First-principles data

* TiAu₅ (Cmmm, orthorhombic): HSEsol calculated Eg 0.00 eV
* MgZn4SSe4 (I-4m2), -2% uniaxial strain along [001]: HSE calculated Eg 2.67 eV
* GaVO₄ (C2/m, monoclinic): GW (G0W0 from HSE06) calculated Eg 4.41 eV
* ZrAl7 (Fm-3m): LDA calculated Eg 0.00 eV